Computed values

* cubic diamond (C), substitutional Ag, charge +1, spin 1, about C3v symmetry, nucleus: C with 4 C at 1.53 to 1.56 Å, 2.55 Å from the atom with the most spin, mean of 3 alike: r2SCAN on HSE06 geometries (remark: in a test radical the isotropic part was over 25% off the all-electron value) A_iso(¹³C) 6.92 MHz, b(¹³C) (where A∥ = a + 2b) -0.56 MHz
* 4H-CSi, N-Cl pair (Nᵢ–Cl_C), 4H polytype, charge -1, spin 1/2, on the hexagonal site of C, about Cs symmetry, nucleus: C with 4 Si at 1.85 to 1.89 Å, 4.27 Å from the atom with the most spin, mean of 2 alike: DFT-HSE06 A_iso(¹³C) 14.1 MHz, b(¹³C) (where A∥ = a + 2b) 0.83 MHz, Voronoi atomic spin population ρ 0.010 electrons, s-projected spin magnetization within the atom's PAW sphere 0.002 electrons, p-orbital spin population in the atom's PAW sphere 0.004 electrons